Calculated properties

Task: estimate the r²SCAN result for MnFeO(PO4) (Pnma).
Answer: compression modulus 129 GPa

Task: estimate the r²SCAN result for Co4Pd3 (I4/mmm).
Answer: compression modulus 193 GPa

Task: estimate the r²SCAN result for Mn5Ir (Cmmm).
Answer: compression modulus 108 GPa

Task: estimate the r²SCAN result for Tb11Rh4Cd9 (Cmmm).
Answer: compression modulus 69 GPa